Crystal, Symmetry, Case, Functional, Remark, Result
Si(111)-(2×2) adatom/rest-atom model + 0.7 HCl/nm² (adsorbed on the bare surface), -, "reaction HCl(g) → HCl(surface, split or whole), 1.53 nm² slab cell", rev-vdW-DF2//r2SCAN+rVV10, "r2SCAN+rVV10 missed its lab check on metals; a rebuilt layer, which a real surface needn't reach", mean reaction energy (from zero up to this coverage) -2.72 eV
wurtzite BeO, P63mc, "vacancy of O, net spin 0 μB at charge -2 and 1 μB at charge -3", HISS, a lower electronic state was found; one charge is never the lowest (negative U); such values missed their lab check, vertical photoionization energy (electron release from charge -3) 3.53 eV; vertical emission energy if radiative (hole capture at charge -3) 7.31 eV
"initially bare amorphous HfO2, with O replaced by 2 Cl at 0.8 per nm²", -, "recoil ejection of Cl from the surface, single recoil event of 7.342 eV, Cl knocked outward at 0° to the surface normal, starting 0.44 Å below the highest atom, 2 Cl-Hf bonds to the substrate, 1.19 nm² supercell at 0 K", r2SCAN molecular dynamics, the fragment may still share charge with the slab where its flight was stopped; a learned potential made the glass, force pulling the Cl back (at 74.79 fs) 0.63 eV/Å; force pulling the Cl back (at 89.89 fs) 0.41 eV/Å
low-cristobalite SiO2(101) (single-silanol coverage: 4.9 nm⁻²), -, "loss peak (mostly the O-H stretch of OH bonded to Hf and Si) in the infrared difference spectrum (after less before, reacting groups only, field normal to the surface, 20 cm-1 line width) of the step Hf-O-H* + InMe3 → Hf-O-InMe2* + CH4 (earlier: HfCl4 binds at O-H and loses Cl as HCl, then H2O replaces the grafted group's Cl with OH, releasing HCl (three times)), 1.6 nm² per periodic cell", r2SCAN+rVV10, not checked against measurements; the product may have lower forms, "infrared intensity lost (per cell, as that of one line of the same height) 14 km/mol"